formula  symmetry  system  functional  remark  result  measured
rhodium  Fm-3m  substitutional cobalt impurity  r2SCAN meta-GGA  the same calculation in PBEsol missed its lab check  isotropic principal value of the elastic dipole (positive if it expands the crystal) -3.2 eV  -
β-Ga2O3  C2/m  vacancy of Ga, on the Ga site with 4 O neighbours at a mean 1.84 Å, net spin 3 μB at charge +2 and 2 μB at charge +1  HSE06 hybrid DFT  the same atoms are lower as another defect; the spin is unsure; the host also self-traps holes; from an extrapolated curve; such barriers missed their lab check, and real ones can be far lower  Marcus capture barrier (hole capture at charge +1) 0.16 eV  -
bare Cu(111)  -  reaction AlHMe2 → AlMe2* + H* (AlHMe2 = hydridodimethylaluminium), 0.88 nm² cell, gas at 10 Pa  transition-state theory on optB88-vdW//r²SCAN+rVV10  r2SCAN+rVV10 missed its lab check on sticking probabilities; no saddle was found  log10 of the reaction probability per collision (250 °C) 0.0  -
amorphous InGaZnO4 (cooled at 270 K/ps)  -  O atom (bonded to 3 Ga; 2.71 Å from the defect) at an O vacancy (charge +2; the missing O was bonded to 1 Ga and 2 Zn; nearest metals Zn at 2.2 Å, Zn at 2.4 Å, Ga at 2.5 Å, Ga at 2.7 Å and Ga at 2.7 Å)  HSE06 on r²SCAN geometries  such values missed their lab check; a learned potential made the glass; includes a lasting rearrangement of the glass; the sign means little, as η is near 1  quadrupole coupling C_Q of ¹⁷O 4.03 MHz  -
threefold-coordinated N with a dangling bond (bonded to three Ga) near Si3N4/GaN interfaces on polar GaN faces  -  1.0 Å into the GaN from interface 2, the N face, (000-1), of GaN against Si3N4, total charge +1, reaction: N-H + H on an anion → bare N + H2  HSE06 hybrid DFT  one path at one site in one model; the bonds that change differ from those named; the end was held apart, and is no minimum; the H2 is bound to the site; the path dips below its start; a lower spin state wasn't relaxed; not checked against measurements  reaction energy (final less initial state) 4.67 eV  -
amorphous In-Ga-Zn-O (In:Ga:Zn = 3:1:1)  -  O atom (bonded to 3 In and 1 Zn; 3.58 Å from the defect) at an O vacancy holding one H (charge -1; as H on metal; the missing O was bonded to 2 In and 2 Zn; nearest metals Ga at 1.6 Å, In at 1.6 Å, Zn at 2.1 Å, Ga at 3.2 Å and Zn at 3.4 Å)  HSE06 on r²SCAN geometries  such values missed their lab check; a learned potential made the glass; it may ionize in a larger cell; metals trap two of the electrons, and in HSE06 such forms are almost never as stable as charge +1  quadrupole coupling C_Q of ¹⁷O 2.18 MHz  -
atomic C adlayer on Al-terminated Al3Ti(110)  -  A = 1.4 nm²  rev-vdW-DF2  the surface itself rearranges  work function (10.7 per nm²) 4.18 eV; work function (12.1 per nm²) 4.27 eV; work function (12.9 per nm²) 4.04 eV; mean Bader charge per adsorbate (12.9 per nm²) -2.65 e  -
the reaction Ru(acac)2(CO)2* → Ru(acac)(CO)2* + acac* on Ru(0001) precovered with 7.5 H per nm²  -  1.59 nm² cell, acac: acetylacetonate  RPBE//rev-vdW-DF2  the saddle is mainly another motion than the bond's breaking; the clean surface's value is doubtful  energy of the transition state less that on the clean surface, both relative to the gas 0.25 eV  -
wurtzite GaN  P63mc  Hg on Ga's site, net spin 1 μB at charge 0 and 0 μB at charge -1  HSE06 hybrid DFT  -  transition level above valence band (0/-1) 0.70 eV; transition level below conduction band (0/-1) 2.51 eV  GaN (P63mc): defect level above the valence band = 0.41 eV (for Hg, acceptor); GaN (wurtzite, P63mc): defect level above the valence band = 0.41 eV (for Hg, acceptor, Ga site)
aluminum antimonide  F-43m  intrinsic stacking fault (ISF) on (111), at a hole carrier density nh of 2×10^20 cm^-3  r2SCAN meta-GGA  not checked against measurements  fault energy 28.1 mJ/m²  -
gas-phase dissociative ionization e⁻ + ZnH(NEtMe) → Zn(NEtMe)⁺ + H + 2 e⁻  -  -  B2GP-PLYP-D3(BJ)//ωB97X-D3(BJ)  not checked against measurements  thermochemical threshold energy at 0 K 10.58 eV  -
loss of one H atom from adsorbed CH3NC to the Ni(111) surface, leaving CH2NC* and H*  -  -  RPBE//rev-vdW-DF2  not checked against measurements  reaction energy (each species adsorbed separately) 0.52 eV  -